PBEsol with a finer k-mesh on r2SCAN+rVV10 geometries run on polar Pca2_1 Hf0.5Zr0.5O2(001) slab between the (111) faces of two gold electrodes shorted together, 8 cation planes thick, ordered alloy, fcc Au strained to fit the film, abrupt single-domain model, polarization counted from cubic fluorite, polarized from bottom to top, with one O moved from the film's outermost layer into the electrode at the top interface, one per 79 Å², neutral cell (remark: the same calculation in r2SCAN+rVV10 missed its lab check; an electrode reconstructed; the defect may be spread over several sites) finished: energy to move that O into the electrode = 3.49 eV